r²SCAN predicts that Au1 O4 Ta1 in C2/c, No. 15 has a mean atomic volume of 16.8 A^3/atom.
r²SCAN+rVV10 gives Se6 Sn1 Zr2 in P$\bar{3}$1m, No. 162 a mean atomic volume of 26.2 A^3/atom.
r²SCAN+rVV10 predicts that B2 O2 S1 in P2$_{1}$/m, No. 11 has a mean atomic volume of 16.2 A^3/atom.
r²SCAN gives Ag1 Cs3 Te1 in P4/nmm, No. 129 a mean atomic volume of 53.8 A^3/atom.
r²SCAN+rVV10 predicts that Bi2 O5 Ta1 in Immm, No. 71 has a mean atomic volume of 16.5 A^3/atom.
r²SCAN+rVV10 gives Au1 Ta1 Te5 W1 in P2/m, No. 10 a mean atomic volume of 26.6 A^3/atom.
r²SCAN predicts that Ba1 Mg2 P2 in P$\bar{3}$m1, No. 164 has a mean atomic volume of 25.1 A^3/atom.
r²SCAN predicts that N6 Ta1 Ti2 V1 in P4mm, No. 99 has a mean atomic volume of 14.2 A^3/atom.
r²SCAN gives Ga1 Si2 in P$\bar{1}$, No. 2 a mean atomic volume of 20.0 A^3/atom.
HSE06+D3 gives Sc2 Te5 V1 in C2/m, No. 12 a mean atomic volume of 26.3 A^3/atom.
r²SCAN+rVV10 predicts that Cu2MnWTe5 in P-421m has a mean atomic volume of 28.0 A^3/atom.
r²SCAN+U gives Bi1 Ca1 Fe1 O4 in Pca2$_{1}$, No. 29 a mean atomic volume of 13.2 A^3/atom.